Computed values

At the an optimally tuned hybrid (PBE-based) level, alpha-BaZn₂As₂ shows a tuned short-range Fock exchange fraction α of 24.7 % and a spread of the Wannier function used for tuning of 4.05 Å². According to the study of a defect in HSE06 (with r²SCAN's lattice and size correction), substitutional W on the Ta site in Bi₇Ta₃O₁₈ in P1, triclinic has a donor level below the CBM (HSE06) of 0.87 eV, an EA − E_VBM of the defect (HSE06) of 3.36 eV and a deepest defect level from the nearest band edge (HSE06) of 0.87 eV. At the r²SCAN level, Zr₃SiC₂ in P6₃/mmc, hexagonal shows a surface energy of the most stable facet and termination in the C-rich limit of 1.84 J/m^2 and a work function of the most stable termination of the lowest-energy surface in the C-rich limit of 3.20 eV. According to DD-RSH-CAM with spin-orbit coupling, chalcopyrite MgSnP₂ has a calculated Eg of 2.3 eV. At the r²SCAN level, La₅Pb₃C in P6₃/mcm, hexagonal (remark: the magnetic order is undecided) shows a highest magnetic moment on any atom of 0.13 Bohr magnetons, a saturation magnetization of 0.05 T and a magnitude of the spin polarisation P at the Fermi energy of 46 %. At the G0W0@r²SCAN (with r²SCAN's spin-orbit coupling added) level, Mg3ZnTe4 in P-4m2 shows a calculated lowest direct energy gap at the G0W0 level including spin–orbit interaction of 3.22 eV and a calculated energy difference between the lowest direct and fundamental quasiparticle gaps (G₀W₀ including spin–orbit coupling) of 0.00 eV. At the r²SCAN level, Zr₅TiN₆ in Cmcm, orthorhombic shows a bulk modulus of 257 GPa. At the r²SCAN level, a (101̄2)-oriented surface of yttrium hexacyanocobaltate (YCo(CN)₆) in P6₃/mmc, hexagonal (nonmagnetic calculation) shows a surface energy γ of 0.7 J/m^2. According to r²SCAN, Rb₂HgSiSe₄ in I4̄2m, tetragonal has a volume of 30 Å³ per atom. At the DD-RSH-CAM with spin-orbit coupling level, AgIn₃P₂Se₂ in P4̄m2, tetragonal shows a calculated minimum direct energy gap less the fundamental gap with the dielectric-dependent range-separated hybrid DD-RSH-CAM of 0.00 eV. At the r²SCAN level, the (110) LaNi₄Zn₈ surface in I4/mmm, tetragonal (nonmagnetic calculation) shows a surface energy γ of 1.4 J/m^2. According to r²SCAN, the (102) Mg₂AgIn surface in P4/mmm, tetragonal has a surface energy γ of 0.6 J/m^2. According to r²SCAN, KNaO in P4/nmm, tetragonal has a ΔEf of -1.3 eV per atom. According to r²SCAN, SrMgO₂ in Pnma, orthorhombic has a crystal density of 4.33 g/cm³, a formation energy ΔEcp relative to the most competing phases of 104 meV atom⁻¹ and a cohesive energy of 5.17 eV per atom. At the r²SCAN level, Rh₅Ge₂Si in Pbam, orthorhombic shows a ΔEf of -0.6 eV per atom. According to r²SCAN, Bi2Te2O7 in C2/m has a volume of 17 Å³ per atom. At the r²SCAN level, YMgGa in P6̄2m, hexagonal shows a magnetization M of 0.0 Bohr magnetons per atom. According to the study of adsorption in HSE06 (starting from r²SCAN+rVV10's structures), the (100) Ag₂CdGeTe₂Se₂ surface in C2, monoclinic has a H adsorption energy (HSE06) of 1.13 eV. At the r²SCAN level, Ru₃Rh in P6₃/mmc, hexagonal shows a G of 179 GPa and a modulus of elasticity in tension of 455 GPa. According to r²SCAN, TlAg₇Cr₈Zr₈S₃₂ in Fmm2, orthorhombic has a crystal density of 4.44 g/cm³, a formation energy ΔEcp relative to the most competing phases of 32 meV atom⁻¹ and a cohesive energy of 4.57 eV per atom. According to GGA-PBEsol, the (011̄2) Ti₃N₂ surface in R3̄c, rhombohedral has a vacuum work function of 3.1 eV. According to r²SCAN, the (001) La₆Fe₉Al₅ surface in I4/mcm, tetragonal (remark: on (001), next to La) has an Ea(N₂* dissociation, r2SCAN) of 1.21 eV and a N₂ dissociation TS energy (r2SCAN) of -2.525 eV. According to r²SCAN, the (131) MgPt₄Ag surface in Cmmm, orthorhombic (remark: on (131), nearest to Pt) has a final-state energy for CH₄ dissociation onto adjacent sites (r2SCAN) of 0.42 eV. At the r²SCAN+rVV10 level, Sr₂MgTi₃O₉ in P4/mmm, tetragonal shows a magnetization M of 0.0 Bohr magnetons per atom. At the HSEsol level, Cd₂SnSiAs₄ in I4̄, tetragonal shows a calculated Eg of 0.9 eV. According to r²SCAN+rVV10, the (100) Ag₂GeTe₂Se surface in Cmc2₁, orthorhombic has a surface energy γ of 0.2 J/m^2. According to r²SCAN, the (001) TaNbO₄ surface in Cmmm, orthorhombic has a surface energy γ of 1.3 J/m^2. According to RPBE, the (011̄8) Hf₄CN₃ surface in R3̄m, rhombohedral has a ΔE_ads(CO) at the RPBE level of -0.609 eV. According to r²SCAN, V₂Mo in Fmmm, orthorhombic has a ΔEf of -0.1 eV per atom. At the r²SCAN level, Zr₃CoGe₂ in Pnma, orthorhombic shows a bulk modulus of 132 GPa. According to the study of doping limits (r²SCAN, against HSE06's band edges), Al₈SbP₇ in F4̄3m, cubic has an upper limit of the Fermi level under n-type doping, measured down from the CBM of -1.13 eV, a p-type doping limit relative to the valence band maximum of -0.31 eV and a lesser of the p-type doping limit above EV and the n-type doping limit below EC of -1.13 eV. According to r²SCAN, Nb₇B₆C₃ in Cmmm, orthorhombic has a crystal density of 7.39 g/cm³, a formation energy ΔEcp relative to the most competing phases of 0 meV atom⁻¹, a cohesive energy of 7.33 eV per atom and a DOS at the Fermi level of 0.18 per eV per atom.